Simulation summary

Formula; System; Method; Remark; Gibbs free energy at 25 °C of the upper point relative to the lower point (points taken from the ωB97M-V barrier) [kJ/mol]
the aqueous cleavage of the Si-Si bond of SiH2(SiH3)-SiH3 (a cluster model of silicon) by HF2⁻; no further explicit waters, etchant at 1 mol/L, associative path; B3LYP-D4/C-PCM; "this method missed its lab check; with so few waters the barrier may be far off"; 100.4
rupture of the Si-O bond of SiF2-O in cyclic SiF2O(SiH2O)3 by H3PO4 in water, SiF2O(SiH2O)3 serving as a cluster model of SiO2; microsolvated by 3 extra waters, 1 mol/L etchant, associative route; B3LYP-D4/C-PCM; this method missed its lab check; 53.1